Simulation summary

Calculations on Ca₂Cu₄Si₃P [P4mm] with GGA-PBEsol yield a density of electronic states g(E) within roughly 0.4 eV on either side of the Fermi level of 0.264 states/eV per atom. Calculations on BaMnIn₃ [Pm3̄m] with HSE06 yield a density of electronic states g(E) within roughly 0.4 eV on either side of the Fermi level of 0.509 states/eV per atom, a spin polarization near E_F of -9.78 % and a largest single-site spin moment (m_max) of 3.334 μB.